Computed values

α-Al2O3 (R-3c), C on Al's site next to La on Al's site, charge +2, spin 1/2, about C1 symmetry, nucleus: O with 3 Al at 1.79 to 1.98 Å, 2.08 Å from the atom with the most spin | DD-PBE0 on HSE06 geometries | isotropic hyperfine parameter a for ¹⁷O -96.4 MHz | axial component of the ¹⁷O hyperfine tensor, (A∥ − A_iso)/2 -60.7 MHz | Voronoi atomic spin population ρ 0.364 electrons
low quartz (SiO2), complex of a hafnium-for-silicon substitution and a nitrogen-for-oxygen substitution, charge +2, spin 1/2, about C1 symmetry, nucleus: O with 2 Si at 1.58 to 1.61 Å, 3.46 Å from the atom with the most spin | HSE | isotropic hyperfine parameter a for ¹⁷O -1.85 MHz | axial component of the ¹⁷O hyperfine tensor, (A∥ − A_iso)/2 -2.54 MHz | ¹⁷O quadrupole coupling constant -5.20 MHz | asymmetry parameter η 0.24 | Voronoi atomic spin population ρ 0.012 electrons | p contribution to the site's PAW-sphere spin magnetisation 0.011 electrons